Calculated properties

crystal, space group, method, average electron effective mass [m_e]
Mg3CaSe4, "Pm-3m, #221", TASK, 0.34